(010)-oriented NiCoB<sub>2</sub> surface (Amm2), thickness t = 8.8 Å | DFT-LDA | work function 5.12 eV
zirconium oxide (P4<sub>2</sub>/nmc) | LAK | calculated widest gap near the Fermi level 4.761 eV | calculated gap between filled and empty levels 4.761 eV; vs measured: band gap = 5.8 eV (tetragonal)
graphite (carbon) (P6<sub>3</sub>/mmc), neutral F at an interstitial site, 36-site supercell | DFT-LDA (remark: doubtful) | net spin moment of the cell 0.055 μB | largest spin moment on one atom 0.005 μB
6R-CaSi2 (R-3m), (11-20) surface, 9.7 Å film | PBE+D3(BJ) | work function 3.64 eV
GeSi<sub>3</sub>O<sub>8</sub> (P2/m), neutral Ge vacancy defect, 48-site supercell | HSE06 hybrid DFT | net spin moment of the cell 4 μB | largest spin moment on one atom 0.463 μB
AgNa<sub>4</sub>Cl<sub>5</sub> (Immm), Se substituting for Cl (site 2 of 3), substituted fraction x = 1/15 | DFT (PBE) | net spin moment of the cell 1 μB | largest spin moment on one atom 0.186 μB
(111)-oriented L12 Co<sub>3</sub>Ti surface, thickness t = 10.2 Å | r2SCAN meta-GGA (remark: doubtful) | density of states within about 0.2 eV of the Fermi level 0.726 states/eV per atom | spin polarisation near the Fermi level -75.06 % | largest spin moment on one atom 1.570 μB
(11-20)-oriented AlGaN<sub>2</sub> surface (P3m1), thickness t = 6.3 Å | DFT-LDA (remark: doubtful: it includes the strain energy of another functional's geometry) | surface energy 2.24 J/m2